1. amorphous InGaZnO4 cooled from the melt at 270 K/ps, O atom (neighbours Ga at 1.84 Å (which has 4 O), Zn at 2.00 Å (4 O), In at 2.11 Å (5 O)), melt-quench model no. 1, without defects: r²SCAN (remark: not checked against measurements; a learned potential made the glass) initial-state ΔBE(O 1s) vs. the O mean in the defect-free film -0.40 eV